DFT results

formula, space group, case, theory, result
Sn0.05Zr0.95O2, P2_1/c, random mixed crystal, HSE, calculated band gap with spin-orbit coupling 5.05 eV; calculated least direct gap 5.12 eV
w-AlN, -, defect pair of zinc replacing aluminum and zirconium replacing aluminum, r²SCAN, "lowest energy found relative to the nearest pair (charge 0, 4.37 Å apart) 0.22 eV"